Computed values

Crystal  Symmetry  Functional  Average O-site bond length (6 nearest neighbors) [Å]
ClOTl3  C2/m, No. 12  r2SCAN+rVV10  2.589
BaO3SSr5Te2  Cm, No. 8  HSE  2.742